DFT results

HSE06 on r²SCAN geometries predicts that an O atom (bonded to 2 In and 1 Ga; 3.06 Å from the defect) at an O vacancy holding one H (charge -1; as H on metal; the missing O was bonded to 3 In and 1 Ga; nearest metals In at 1.6 Å, In at 1.8 Å, In at 2.2 Å, Zn at 3.5 Å and Ga at 3.6 Å) in amorphous InGaZnO4 (remark: such values missed their lab check; a learned potential made the glass; metals trap two of the electrons, and in HSE06 such forms are almost never as stable as charge +1) has a C_Q(¹⁷O) of 4.71 MHz.